Calculated properties

We ran HSE06 on Eu₂Au₄ZnGaIn₂ [C222] and found that its density of states within about 0.2 eV of the Fermi level is 0.418 states/eV per atom, its spin polarisation near the Fermi level is 0.55 % and its largest spin moment on one atom is 6.990 μB. We ran GGA-PBEsol on Ti₃RhCo₂ [P4/mmm] and found that its density of states within about 0.2 eV of the Fermi level is 1.168 states/eV per atom, its spin polarisation near the Fermi level is 1.89 %, its shear modulus (Hill average) is 49.24 GPa, its Young's modulus (Hill average) is 135.4 GPa, its elastic constant C11 is 249.7 GPa and its elastic constant C12 is 143.8 GPa. We ran WC on Sc₄IrAu [P4/mmm] (keeping the Ti₄IrAu lattice) and found that its density of states within about 0.2 eV of the Fermi level is 0.595 states/eV per atom, its spin polarisation near the Fermi level is -7.61 % and its largest spin moment on one atom is 0.451 μB. When YCo₂P₂ [I4/mmm] is calculated with LDA (VWN), the density of states within about 0.2 eV of the Fermi level is 0.567 states/eV per atom, the spin polarisation near the Fermi level is -17.44 % and the largest spin moment on one atom is 0.598 μB. We ran GGA-PBEsol on Sc₂HfTaO [P4/mmm] and found that its density of states within about 0.2 eV of the Fermi level is 0.847 states/eV per atom, its shear modulus (Hill average) is 76.30 GPa, its Young's modulus (Hill average) is 192.9 GPa, its elastic constant C11 is 209.4 GPa, its elastic constant C12 is 99.74 GPa and its elastic constant C13 is 97.83 GPa. When InNi2Ga [P4/mmm] is calculated with WC, the density of states within about 0.2 eV of the Fermi level is 0.440 states/eV per atom and the mean Fermi velocity is 6.477 10⁵ m/s. When Cu3Au-type Au₃Li is calculated with SCAN, the density of states within about 0.2 eV of the Fermi level is 0.299 states/eV per atom and the mean Fermi velocity is 7.284 10⁵ m/s. When SrRu₂Ga₃ [P6/mmm] is calculated with HSE06, the density of states within about 0.2 eV of the Fermi level is 0.359 states/eV per atom. We ran TPSS on Ba₂YS₃ [P3̄m1] and found that its density of states within about 0.2 eV of the Fermi level is 0.297 states/eV per atom. When Ti₄InSiC₂ [P6̄m2] is calculated with LDA, the density of states within about 0.2 eV of the Fermi level is 0.386 states/eV per atom. When TiCu₂Zn [Fm3̄m] is calculated with revTPSS, the density of states within about 0.2 eV of the Fermi level is 0.414 states/eV per atom and the mean Fermi velocity is 4.403 10⁵ m/s. When ruthenium(IV) oxide [P4₂/mnm] (uniaxial [100] strain of +1.5%) is calculated with mBEEF, the density of states within about 0.2 eV of the Fermi level is 0.487 states/eV per atom, the energy relative to the unstrained cell is 0.806 meV/atom and the uniaxial stress, positive in tension is 1.833 GPa. When Mg₂NbPd₃ [P4/mmm] (+2% (100) biaxial strain, out-of-plane dimension fixed) is calculated with N12, the density of states within about 0.2 eV of the Fermi level is 0.448 states/eV per atom and the mean in-plane stress, positive in tension is 5.263 GPa. We ran GGA-PBEsol on MgYPd₄ [F4̄3m] and found that its density of states within about 0.2 eV of the Fermi level is 0.418 states/eV per atom, its shear modulus (Hill average) is 53.80 GPa, its Young's modulus (Hill average) is 142.7 GPa, its elastic constant C11 is 192.0 GPa, its elastic constant C12 is 109.5 GPa and its elastic constant C44 is 64.28 GPa. We ran r²SCAN on ZrPd₂Zn [P6₃/mmc] and found that its density of states within about 0.2 eV of the Fermi level is 0.511 states/eV per atom. When orthorhombic Cu2GeSe3 [Imm2] (+1% biaxial strain in the (010) plane, other dimensions held) is calculated with r²SCAN, the density of states within about 0.2 eV of the Fermi level is 0.141 states/eV per atom, the energy relative to the unstrained cell is 2.099 meV/atom and the mean in-plane stress, positive in tension is 1.516 GPa.